Crystal & Space group & Method & Result & expt. \\
\hline
tetragonal titanium vanadium oxide (TiVO$_{4}$) & P$\bar{4}$2$_{1}$m & MACE-MPA-0 (machine-learned potential) & Hill-averaged shear modulus G$_{H}$ 87.42 GPa; VRH Young's modulus 228.4 GPa; single-crystal elastic constant C11 239.3 GPa; single-crystal elastic constant C12 137.3 GPa; single-crystal elastic constant C13 178.5 GPa; single-crystal elastic constant C33 377.8 GPa & - \\
o-HfO$_{2}$ & Pca2$_{1}$ & DFT (PBEsol) & formation energy per atom -3.67 eV/atom & HfO2 (phase not stated): formation enthalpy = -273.6 kcal/mol (298.15 K, combustion calorimetry) \\